First-principles data

r2SCAN+D3(BJ) gives C10H12P2O4 in P-1 (under 0.5 GPa) (remark: doubtful) a lattice parameter c of 8.769 angstrom.
DFT (r2SCAN) gives NdY2O4Cl in P4/mmm (remark: doubtful: the cell isn't fully relaxed) a max. atomic spin moment m_s of 2.660 μ_B.
DFT-PBEsol gives Pd5Bi intermetallic in Cmme (ε = +2.25% along [100], all other strain components zero) a density of states N(E) averaged over approximately E_F ± 0.4 eV of 0.821 states/eV per atom, an E(ε) − E(0) of 5.675 meV per atom and a uniaxial stress (tension positive) of 4.832 GPa.
MACE-MPA-0+D3(BJ) (machine-learned potential) gives Ga7AlTeSe7 in P3m1 a bulk modulus K of 36 GPa.